DFT results

ordered Cs0.5Rb0.5LaO2(11-20) surface in P-6m2, 9.3 Å thick; r2SCAN+D4; surface energy per unit area: 0.8 J m⁻²
Nb2Fe(100) surface in I4/mcm, 9.0 Å thick; MEAM (force field); surface energy per unit area: 2.0 J m⁻²
GaAlBAs3(010) surface in Cm, 7.5 Å thick; WC (remark: doubtful: it includes the strain energy of another functional's geometry); surface energy per unit area: 0.8 J m⁻²
MgHf4N5 in I4/m, (110) surface, 10.0 Å film; PET-OMat-S (machine-learned potential); surface energy per unit area: 2.0 J m⁻²
SrAu5Ga in I-4m2, (100) surface, 7.1 Å film; DFT (LDA) (remark: doubtful: it includes the strain energy of another functional's geometry); surface energy per unit area: 1.3 J m⁻²
CoPdNi4(11-20) surface in P3m1, 3.8 Å thick; HSEsol (remark: doubtful: it includes the strain energy of another functional's geometry); surface energy per unit area: 1.8 J m⁻²
HfZrTi2N4 in R-3m, (11-20) surface, 7.8 Å film; DFT-HSE06 (remark: doubtful: it includes the strain energy of another functional's geometry); surface energy per unit area: 2.8 J m⁻²
Cu2Sb3 in R-3c, (10-11) surface, 8.4 Å film; DFT (LDA); surface energy per unit area: 0.9 J m⁻²
Pu2Ni2Sn(100) surface in P4/mbm, 3.5 Å thick; PBEsol+SOC (remark: not the ground state); surface energy per unit area: 1.5 J m⁻²
Ag5Cu2 in R-3m, (11-20) surface, 4.2 Å film; EAM (force field); surface energy per unit area: 1.2 J m⁻²
MgNi2In4(10-11) surface in R-3m, 11.1 Å thick; r2SCAN+rVV10; surface energy per unit area: 1.1 J m⁻²
ilmenite NiTiO3 in R-3, (11-20) surface, 10.0 Å film; DFT-HSE06 (remark: not the ground state); surface energy per unit area: 1.4 J m⁻²
LaRh2P2(100) surface in I4/mmm, 8.3 Å thick; BEEF-vdW (remark: doubtful: it includes the strain energy of another functional's geometry); surface energy per unit area: 1.3 J m⁻²
Zr3NiCu2Al3 in P-62m, (10-10) surface, 22.5 Å film; BEEF-vdW (remark: doubtful: it includes the strain energy of another functional's geometry); surface energy per unit area: 2.0 J m⁻²
Ag6Al(11-20) surface in R-3, 3.8 Å thick; DFT-PBEsol; surface energy per unit area: 1.2 J m⁻²
cupric oxide (CuO) in I4/m, (100) surface plane, 6.8 Å thick; DFT-r2SCAN; surface energy per unit area: 0.6 J m⁻²
InAlO3(100) surface in Pnma, 10.5 Å thick; WC (remark: doubtful: it includes the strain energy of another functional's geometry); surface energy per unit area: 1.5 J m⁻²
Fe2Ni5(11-20) surface in R-3m, 6.1 Å thick; DFT-r2SCAN; surface energy per unit area: 2.4 J m⁻²
BaAgSb(100) surface in I41md, 7.1 Å thick; DFT-r2SCAN; surface energy per unit area: 0.8 J m⁻²
Y3Pt(001) surface in Pnma, 6.4 Å thick; DFT-r2SCAN; surface energy per unit area: 1.2 J m⁻²
NbNi2Al5(100) surface in I4/mmm, 9.8 Å thick; DFT-r2SCAN; surface energy per unit area: 1.9 J m⁻²
TaNb2Mo3(101) surface in P4/mmm, 6.1 Å thick; r2SCAN+SOC (remark: doubtful: it includes the strain energy of another functional's geometry); surface energy per unit area: 3.2 J m⁻²
In2Al2N3P in P3m1, (11-20) surface, 8.5 Å film; DFT-HSE06 (remark: doubtful: it includes the strain energy of another functional's geometry); surface energy per unit area: 0.3 J m⁻²
Cs2VCl4Br2(101) surface in I4/mmm, 11.9 Å thick; DFT-r2SCAN; surface energy per unit area: 0.0 J m⁻²